{"formula": "O vacancy plus added SH near the interface between amorphous SiO2 and the amorphous InGaZnO4 beneath it", "case": "0.8 Å into the a-InGaZnO4 from interface 1", "xc": "HSE06", "remark": "one site in one model; a metastable level; the passivant doesn't stay bonded at the defect; includes a wider rearrangement of the stack; this method missed its lab check", "thermodynamic charge-state transition energy (+2/+1) measured from the valence band top of amorphous InGaZnO4 [eV]": 1.08}
{"formula": "N on O's site near the interface of amorphous Al2O3 on amorphous InGaZnO4", "case": "2.5 Å into the amorphous InGaZnO4 from interface 1", "xc": "TASK", "remark": "one site in one model; a metastable level in HSE06; the glass itself may hold the carrier; the same calculation in HSE06 missed its lab check", "thermodynamic charge-state transition energy (0/-1) measured from the valence band top of amorphous InGaZnO4 [eV]": 0.75}
{"formula": "Zn substituting for Hf near the a-HfO2/a-InGaZnO4 interface", "case": "0.5 Å from interface 2 in a-HfO2, coordinated by 8 O", "xc": "r2SCAN", "remark": "one site in one model; a metastable level in HSE06; the glass itself may hold the carrier; the same calculation in HSE06 missed its lab check", "thermodynamic charge-state transition energy (-1/-2) measured from the valence band top of amorphous InGaZnO4 [eV]": 1.00}